Calculated properties

[PW91] ordered Li2Si0.5Ge0.5O3 [Cm]: reciprocal of the direction-averaged inverse hole effective mass = 2.696 mₑ, E_mix (ref. Li2GeO3 and Li2SiO3, both Cmc21) = 3.818 meV per atom